{"formula": "elementary step MoOBr2* + * → MoBr2* + O* on Mo(110)", "xc": "RPBE//rev-vdW-DF2", "remark": "this method puts whole depositions too far uphill", "energy change of the surface reaction, each species adsorbed on its own [eV]": -0.98}
{"formula": "dissociation step *CHNC → *CH + *CN on the (100) facet of CoSi terminated by both Co and Si", "xc": "r²SCAN+rVV10//rev-vdW-DF2", "remark": "not checked against measurements; the slab's lower magnetic state isn't used", "energy change of the surface reaction, each species adsorbed on its own [eV]": -0.34}
{"formula": "native oxide of molybdenum, modeled as amorphous MoO3 with 4.1 OH per nm²", "case": "reaction O-H* + Ru(acac)2(CO)2 → O-Ru(acac)(CO)2* + Hacac (Ru(acac)2(CO)2 = bis(acetylacetonato)dicarbonylruthenium), in-plane cell area 1.46 nm²", "xc": "HSE06-D3(BJ)//r²SCAN+rVV10", "remark": "not checked against measurements; one patch of a glass that a learned potential made", "E(separated products) − E(separated reactants) [eV]": -0.78}
{"formula": "the reaction CCHCH2CH(O)CHC* + O* → CCHCH(O)CH2CC* + OH* on W(110)", "xc": "optB88-vdW//rev-vdW-DF2", "remark": "not checked against measurements", "energy change of the surface reaction, each species adsorbed on its own [eV]": 0.40}